DFT results

surface reaction MoF₅(ads) + Si(ads) → MoF₄(ads) + SiF(ads) on Mo(110) bearing 10.7 preadsorbed Si per nm², surface cell area 1.12 nm²
functional: harmonic transition-state theory on RPBE//rev-vdW-DF2
remark: a ligand has nearly left the adsorbed molecule; an adsorbed state may be short-lived; the surface itself rearranges; the path may rise further; only an estimate, as no saddle converged; may be too fast, as any rise to the separated fragments isn't counted
log10(k_f/s⁻¹) at 200 °C, per site at unit coverages: -2.8
log10(k_f/s⁻¹) at 300 °C, per site at unit coverages: -0.3
log10(k_f/s⁻¹) at 400 °C, per site at unit coverages: 1.5